First-principles data

formula, symmetry, case, functional, net moment [μB/atom]
Fe3 Ga12 Ni1, Amm2, -, PBEsol, 0.08
Ba2 Cr1 F6, Cmce, -, PBEsol+U, 0.44
Ir1 Ni1 O4, -, "(010) film, ~12 Å slab cut parallel to the {110} planes of the tetragonal parent structure", PBEsol, 0.16
Fe4 Ni1 Pt1, -, "(110) film, film thickness ~8 Å, plane indexed on the ordered lattice, Co replacing the outermost Fe atoms", HSE06, 1.91